First-principles data

Task: estimate the r2SCAN+rVV10 result for the reaction MoO2Cl2 → MoO2Cl* + Cl* on pristine Cu(111) (simulation cell cross-section 0.88 nm²).
Answer: d_TS(Mo–Cl) of the bond cleaved in the reaction 3.19 angstrom, lower bound on ν_imag of the transition state 89 cm^-1 and ZPE contribution to the energy of the transition state measured from the separated reactants -0.01 eV

Q: What does r2SCAN+rVV10 give for the reaction MoCl5 → MoCl4* + Cl* (dissociative adsorption) on bare Rh(111) (0.99 nm² cell) (remark: r2SCAN+rVV10's magnetism here may be an artefact)?
A: The d(Mo–Cl) at the TS (bond cleaved) is 3.23 angstrom and the lower bound on ν_imag at the transition state is 99 cm^-1.

Task: estimate the r2SCAN+rVV10 result for the reaction MoO2Cl2 → MoO2Cl* + Cl* (dissociative adsorption) on pristine Ti(0001) surface (periodic surface cell, 1.19 nm²) (remark: other bonds change too; r2SCAN+rVV10's magnetism here may be an artefact; the saddle covers only a later part of the step).
Answer: d(Mo–Cl) at the TS (bond cleaved) 3.80 angstrom and lower bound on ν_imag at the transition state 94 cm^-1

Q: What does r2SCAN+rVV10 give for the etch step *MoCl2 + *Cl → MoCl3(g) (the Mo is an adatom, and takes Cl from the terrace) on Mo(110) with 5.4×10¹⁴ Cl/cm² on its terrace (1.12 nm^2 surface supercell) (remark: a structure isn't fully relaxed)?
A: The Mo-Cl separation at the saddle point (bond formed in the reaction) is 2.40 angstrom, the r(Mo-Cl) at the TS, bond broken is 3.88 angstrom and the minimum possible magnitude of the TS imaginary frequency is 77 cm^-1.